First-principles data

When rhombohedral CrCaAs₂ in R3̄m is calculated with r²SCAN, the modulus of rigidity (G) is 30.7 GPa, the modulus of elasticity is 80.5 GPa, the Poisson's ratio σ is 0.31, the ρ_calc is 4.86 g/cc, the bulk modulus of elasticity is 70.9 GPa and the universal elastic anisotropy index is 3.5.

We ran r²SCAN on Sc2AgAl3 in Fmmm and found that its modulus of rigidity (G) is 62.2 GPa, its modulus of elasticity is 152 GPa, its Poisson's ratio σ is 0.22, its ρ_calc is 4.16 g/cc, its bulk modulus of elasticity is 88.4 GPa and its universal elastic anisotropy index is 0.20.

When orthorhombic Mn₂Ti₃Si₃ in Cmcm is calculated with r²SCAN, the modulus of rigidity (G) is 83.2 GPa, the modulus of elasticity is 205 GPa, the Poisson's ratio σ is 0.23, the ρ_calc is 4.87 g/cc, the bulk modulus of elasticity is 124 GPa and the universal elastic anisotropy index is 0.63.

We ran r²SCAN on Ca3Au5 in P-62m and found that its modulus of rigidity (G) is 26.6 GPa, its modulus of elasticity is 70.5 GPa, its Poisson's ratio σ is 0.33, its ρ_calc is 10.1 g/cc, its bulk modulus of elasticity is 66.4 GPa and its universal elastic anisotropy index is 0.21.

When monoclinic LuO₂H₂Cl in P2₁/m is calculated with r²SCAN+rVV10, the modulus of rigidity (G) is 36.6 GPa, the modulus of elasticity is 92.4 GPa, the Poisson's ratio σ is 0.26, the ρ_calc is 6.02 g/cc, the bulk modulus of elasticity is 61.1 GPa and the universal elastic anisotropy index is 1.4.

We ran r²SCAN on tetragonal In₆AuLa in P4/mmm and found that its modulus of rigidity (G) is 13.3 GPa, its modulus of elasticity is 37.3 GPa, its Poisson's ratio σ is 0.40, its ρ_calc is 8.12 g/cc, its bulk modulus of elasticity is 61.0 GPa and its universal elastic anisotropy index is 4.7.

When monoclinic ZnGd₂O₄ in C2/m is calculated with r²SCAN, the modulus of rigidity (G) is 52.4 GPa, the modulus of elasticity is 138 GPa, the Poisson's ratio σ is 0.32, the ρ_calc is 7.16 g/cc, the bulk modulus of elasticity is 118 GPa and the universal elastic anisotropy index is 0.94.

We ran r²SCAN+rVV10 on monoclinic C₁₂H₂₄N₂O₂ in P2₁/c and found that its modulus of rigidity (G) is 7.5 GPa, its modulus of elasticity is 19.3 GPa, its Poisson's ratio σ is 0.28, its ρ_calc is 1.29 g/cc, its bulk modulus of elasticity is 13.4 GPa and its universal elastic anisotropy index is 3.3.